Task: estimate the RPBE//r2SCAN+rVV10 result for the reaction HF(g) → HF(surface, split or whole) on otherwise bare anatase TiO₂(001) slab carrying 5.5 adsorbed HF per nm² (1.28 nm² surface cell) (remark: not checked against measurements; a rebuilt layer, which a real surface needn't reach; the starting surface has a lower form).
Answer: average reaction energy from zero to this coverage -1.21 eV and mean energy of reaction for raising the coverage from 3.1 per nm² to this value -0.58 eV

Q: What does r2SCAN-D4//ωB97X-D3(BJ) give for the gas-phase ion-pair formation e⁻ + Ge(hmds)2 → Ge(hmds)⁺ + hmds⁻ + e⁻ (hmds: bis(trimethylsilyl)amido) (remark: not checked against measurements)?
A: The thermochemical threshold at 0 K is 6.59 eV.

Task: estimate the r2SCAN+rVV10 result for the reaction Ga-O + HF → Ga-F + H-O of one molecule with one Ga-O bond in non-crystalline Ga₂O₃ (in the absence of the molecule, at one typical unreacted 1.84 Å bond, where the Ga to be attacked has 5 O ligands and the leaving O binds 3 Ga at 99° and 129° to that bond) (remark: a learned potential made the glass).
Answer: Bader charge on the attacked Ga atom 1.94 e and Bader charge on the leaving O atom -1.28 e

Task: estimate the r2SCAN on HSE06 geometries result for Al on Ti's site next to F on O's site in tetragonal SrTiO3 (space group I4/mcm) (charge +1, spin 1/2, on the O site with 4 Sr and 2 Ti at a mean 2.49 Å, about C1 symmetry, nucleus: Sr with 11 O at 2.68 to 2.82 Å and 1 F at 2.94 Å, 2.72 Å from the atom with the most spin) (remark: some of the distortion may be the host's own; the sign means little, as η is near 1).
Answer: electric quadrupole coupling constant of strontium-87 14.5 MHz

Q: What does RPBE on r2SCAN geometries give for an additional potassium atom in the amorphous Hf₄₁Si₁₁N₄₈ matrix (largest interstitial voids as initial sites, relaxed, arithmetic mean over sites) (remark: not checked against measurements; a learned potential made the glass)?
A: The solution energy with respect to elemental bulk K is 2.02 eV.

Task: estimate the r2SCAN with half a core hole result for an O atom (neighbours Ga at 1.89 Å (which has 5 O), Zn at 2.01 Å (5 O), In at 2.07 Å (6 O), In at 2.15 Å (6 O)) in amorphous In-Ga-Zn oxide (In:Ga:Zn = 2:2:1) (defect-free, quenched sample 5, 1 eV broadening, energy scale calibrated to ZnO's measured peak) (remark: not checked against measurements; a learned potential made the glass).
Answer: O K-edge absorption cross section at the 1st of 3 peaks 1.16 Mb, oxygen K-edge photoabsorption cross section at peak 2 of 3 0.75 Mb and σ_abs at the 3rd of 3 O K-edge peaks 0.88 Mb

Q: What does PBEsol ΔSCF on r2SCAN+rVV10 geometries give for a C atom (bonded to H, 2 C and Ir; C-C 1.43 to 1.51 Å, C-Ir 2.18 Å; one of 4 alike) of intact adsorbed (1,3-cyclohexadiene)(methylcyclopentadienyl)iridium on Ir(111) with a quarter monolayer of O adsorbed at fcc hollows in a (2×2) pattern (adsorbate coverage of 0.98 per nm²) (remark: not checked against measurements; partly dissociated, with a bond stretched by over 18%; a bond of the surface opens)?
A: The core-level C 1s binding-energy shift (relative to C bonded to H, 2 C and Ir in gaseous Ir(MeCp)(chd), a mean over 4 such atoms, after adding the adsorbate-free surface's work function) is 0.11 eV.

Task: estimate the ωB97M-V/SMD//B3LYP-D4 result for the intermediate in the aqueous cleavage of the Si-O bond of Si(OH)3-OSi(NH2)3 (a cluster model of silicon oxynitride) by acid hydrolysis with H3O⁺ (3 further explicit waters, etchant at 1 mol/L, associative path; at this point: adduct).
Answer: Si–O(leaving group) Wiberg bond index 0.50, IAO charge on the central Si atom 1.87 e and IAO atomic charge on the departing O atom -1.00 e

Q: What does harmonic transition-state theory on r2SCAN+rVV10//rev-vdW-DF2 give for the reaction CH₂CCH* + O* → CHCCH* + OH* on the Rh(100) surface (remark: the same calculation in rev-vdW-DF2 missed its lab check on barriers)?
A: The log10 of the forward rate constant in s⁻¹ at 200 °C, per site at unit coverages is 1.9, the log10 of the forward rate constant in s⁻¹ at 300 °C, per site at unit coverages is 3.7, the log10 of the forward rate constant in s⁻¹ at 400 °C, per site at unit coverages is 5.1 and the 300 °C reverse rate constant per site at unit coverages, log10(k/s⁻¹) is 4.9.

Q: What does RPBE on r2SCAN geometries give for an additional zinc atom in the amorphous Cu₅₀Zr₅₀ matrix (largest interstitial voids as initial sites, relaxed, arithmetic mean over sites) (remark: the same calculation in r2SCAN missed its lab check; a learned potential made the glass; other atoms move most in some hops; single hops understate the barrier to diffusion)?
A: The smallest single-jump activation barrier is 0.63 eV.

Task: estimate the r2SCAN+rVV10 with HSE06 band edges result for silicon replacing sulfur in galena (PbS) (remark: spin-orbit coupling matters here, and is left out; this method missed its lab check).
Answer: (1-/2-) charge transition level above the VBM 0.16 eV and (1-/2-) charge transition level below the CBM 0.65 eV

Q: What does r2SCAN+rVV10 give for the band of the bend of CH bonded to two C and Ru (the 7th highest in wavenumber of 8 such; one mode per cell) at the reacting site after the step Ru(chd)(CO)3 → Ru(chd)(CO)2* + CO (chd = 1,3-cyclohexadiene) on OH-terminated α-cristobalite SiO₂(101) with 4.9 single Si-OH groups per nm² (cell area 1.6 nm²) (remark: the product may have lower forms)?
A: The relative contribution of the named vibration to the band is 61 %.

Task: estimate the HSE06 result for carbon replacing aluminum adjacent to carbon replacing oxygen in alpha-Al₂O₃ (space group R3̄c) (charge 0, spin 1/2, about C1 symmetry, nucleus: O with 1 C at 1.37 Å and 3 Al at 2.00 to 2.16 Å, 2.36 Å from the atom with the most spin).
Answer: net p-electron spin within the atom's projector augmented-wave sphere 0.024 electrons

Task: estimate the HSE06 result for aluminum replacing zinc adjacent to hydrogen in an interstitial position in sphalerite (SZn) (lowest-energy structure taken separately for each charge) (remark: the pair may not be bound; not checked against measurements).
Answer: (2+/0) charge transition level above the VBM 1.44 eV, shift per unit pressure of the (+2/0) defect level measured from the valence band edge, E_T − E_V -56 meV/GPa and d[E_C − ε(+2/0)]/dP 119 meV/GPa

Q: What does PBEsol give for the band of the Si-H stretch of SiH bonded to two Cl and Ge (one mode per cell) at the reacting site after the step SiH2Cl2(g) → SiHCl2* + H* (at the two atoms of one dimer (bare Ge and bare Ge)) on clean Ge(001)-(2×1) surface (cell area 2.6 nm²) (remark: the product may have lower forms)?
A: The harmonic frequency is 2137 cm^-1.

Task: estimate the PBEsol ΔSCF on HSE06 geometries result for a Si atom (bonded to 3 N at 1.76 to 1.87 Å and 1 Si at 2.50 Å; 2.1 Å from the defect's centre; 1.1 Å into the amorphous Si3N4 from the interface) at an N vacancy (charge -1; 1.2 Å into the amorphous Si3N4 from the interface) in a stack of Si(111) with an overlayer of Si₃N₄ (remark: atoms' shifts narrowly missed their lab check; one small model of the interface; the frozen core made Si's shifts 12% too large in test molecules; includes this model's interface dipole).
Answer: Si 2p binding energy shift with respect to the average in the interior of defect-free silicon 0.57 eV, initial-state part of ΔE_B(Si 2p) w.r.t. the mean E_B of interior sites in the Si with the defect absent 0.26 eV and final-state shift ΔE_FS(Si 2p) from the mean line inside defect-free Si 0.31 eV